DFT results

* ilmenite NaBiO3 [R-3], gap: HSE06, wavelength: 589, thickness: 500: r2SCAN with independent particles and HSE06's gap, where absorption reaches 1 per μm (remark: by direct transitions alone, 0.22 eV above the indirect gap) photon energy at α = 1 × 10⁴ cm⁻¹ 2.86 eV